Computed values

According to HSE06 with spin-orbit coupling, zinc metagermanate ilmenite has a calculated band gap of 4.42 eV.

According to r²SCAN, Ca₅FGe₃ (space group I4/mcm) has a shear modulus of 34 GPa and a Young's modulus of 83 GPa.

Experimentally, Gd0.3Ga0.1O0.6 (alloy) has a static permittivity of 20.8 (film, stack on GaAs including 1 nm Ga2O3 template layer, quasi-static C-V). According to r²SCAN, with HSE06's ε∞, Gd3GaO6 (space group Cmc21) has a static dielectric constant of 14.5.

At the r²SCAN level, the (010) face of Li₅O₅Re (space group C2/m) shows a surface energy of 0.86 J/m².